Computed values

| formula | space group | system | method | result |
|---|---|---|---|---|
| hexagonal NbReS2Te2 | P-6m2, hexagonal | - | PBE+D3(BJ) | density of states within about 0.2 eV of the Fermi level 1.014 states/eV per atom |
| monoclinic Zr2NbV2Re | C2/m, monoclinic | - | optB86b-vdW | density of states within about 0.2 eV of the Fermi level 1.118 states/eV per atom |
| GaSb | I-4m2 | at 1.5 GPa | r²SCAN | density of states within about 0.2 eV of the Fermi level 0.346 states/eV per atom; mean Fermi velocity 13.06 10⁵ m/s |
| Bi2RuAlO6 | P4/mmm | - | r²SCAN | density of states within about 0.2 eV of the Fermi level 0.333 states/eV per atom |